First-principles data

the tetragonal InGaP2(100) [zincblende (110)]/cubic HfO2(110) heterojunction was studied in r²SCAN+rVV10 with HSE06 band edges, where its Ev(InGaP2) - Ev(HfO2) equals 3.22 eV and its Ec(InGaP2) - Ec(HfO2) equals -0.436 eV.
the monoclinic Lu2WO6(100)/kesterite-type Cu2ZnSnS4(100) heterojunction was studied in r²SCAN+rVV10 with HSE06 band edges, where its Ev(Lu2WO6) - Ev(Cu2ZnSnS4) equals -1.49 eV and its Ec(Lu2WO6) - Ec(Cu2ZnSnS4) equals 1.92 eV.
Within r²SCAN+rVV10 with HSE06 band edges, the tetragonal XeF2(101)/monoclinic ZrO2(111) heterojunction is found to have an Ev(XeF2) - Ev(ZrO2) of -0.439 eV and an Ec(XeF2) - Ec(ZrO2) of -1.76 eV.
Within r²SCAN+rVV10 with HSE06 band edges, the orthorhombic BaZnOS(011)/rhombohedral InSe(0001) heterojunction is found to have an Ev(BaZnOS) - Ev(InSe) of 0.617 eV and an Ec(BaZnOS) - Ec(InSe) of 2.87 eV.